compound & case & method & remark & Arrhenius activation energy of molecular desorption at 250 °C [eV] & log10 of the attempt frequency for molecular desorption in s⁻¹ at 250 °C & log10 k$_{des}$ (k$_{des}$ in s⁻¹) for desorption of the intact molecule at 150 °C & log10 k$_{des}$ (k$_{des}$ in s⁻¹) for desorption of the intact molecule at 250 °C \\
\hline
methylated amorphous SiO2 (a model of SiOCH), with 2.8 Si-CH3 and 1.4 OH per nm² & Ge2H6 adsorbed, 1.45 nm² cell & transition-state theory on r²SCAN+rVV10 & not checked against measurements; one patch of a glass that a learned potential made; the slab may have a lower form & 0.31 & 15.7 & 12.0 & 12.7 \\